Calculated properties

P at the Cu Σ3 (112)[1-10] symmetric tilt GB (fcc), one impurity atom per 0.63 nm²
functional: DFT-r2SCAN
remark: only its sign was checked against measurements
free-surface minus interface segregation energy per solute atom (Rice-Wang, negative = embrittling), with the solute at its as-cleaved surface site: -0.58 eV
areal change in separation energy caused by the solute, with no solute rearrangement to other sites on the fracture surface: -0.15 J/m^2

Mn at the Σ3 (110) twist grain boundary in bcc Mo, one solute atom per 0.84 nm²
functional: DFT-r2SCAN
remark: only its sign was checked against measurements
Rice-Wang embrittlement energy per solute atom, signed negative for embrittlers and positive for cohesion enhancers, solute at its lowest-energy site on either fracture surface: -0.54 eV
solute-induced change in work of separation, with the solute at its most stable site on either fracture surface: -0.10 J/m^2